First-principles data

rev-vdW-DF2 predicts that an ordered monolayer of the amine C8H19N (R-NH2 → RNH2*, R = octyl) on clean silver (111) surface (remark: not checked against measurements; a small difference, which magnifies errors; at one density or more, not every molecule is bonded to the surface) has a reaction energy per added molecule (on going from 3.97 to 4.63 per nm², negative if favourable) of -0.8 eV and a reaction energy per added molecule (on going from 4.63 to 5.56 per nm², negative if favourable) of -1.7 eV.